- NiTeO4 in P2_1/c: DFT-r2SCAN density 6.33 g/cm³, energy above competing phases -55 meV/atom, cohesive energy 4.17 eV/atom
- LuAg8Zn16Ga7S32 in I-42m: r²SCANh calculated band gap with spin-orbit coupling 2.71 eV, density 4.49 g/cm³, energy above competing phases 28 meV/atom
- terbium palladium germanide TbPd5Ge in P4/mmm: DFT-PBEsol density 11.05 g/cm³, energy above competing phases -7 meV/atom, states at Fermi level 0.14 per eV per atom
- copper hafnium telluride Cu4HfTe4 in P-43m: r²SCAN+rVV10 shear modulus 26 GPa, Young's modulus 70 GPa
- LiGeTe2(012) surface in P-1: r²SCAN+rVV10 (remark: perhaps lowered by a distortion) surface energy 0.46 J/m2
- ε-dititanium nitride in P4_2/mnm: DFT-r2SCAN lowest optical vibration at Γ 81 cm⁻¹, highest vibration at Γ, without the longitudinal shift 643 cm⁻¹
- SbTe2 in P-3m1: rev-vdW-DF2 density 6.55 g/cm³, energy above competing phases 59 meV/atom, states at Fermi level 0.67 per eV per atom
- CuAlGeTe4 in I-4, neutral Te vacancy: r²SCAN+rVV10 change of the net moment by a vacancy 0.00 μB
- elpasolite cesium sodium scandium chloride(111) surface: HSE06, as a correction to r²SCAN+rVV10 (remark: about 1.4 eV more on a face of like energy) ionisation energy by HSE06 6.71 eV, electron affinity by HSE06 1.16 eV
- ordered In0.5Ga0.5O in Pbca: DFT-r2SCAN density 6.03 g/cm³, energy above competing phases 183 meV/atom, cohesive energy 4.24 eV/atom
- CdGa4Sb4S in R3m, Cl_i: r²SCAN+rVV10, against HSE06's band edges defect's donor level, below the conduction-band bottom 0.60 eV, defect's acceptor level, above the valence-band top 0.16 eV, defect's deepest level, from the nearer band edge 0.16 eV
- MnZr7(P2O7)8 in P-1: PBE0 calculated band gap 4.21 eV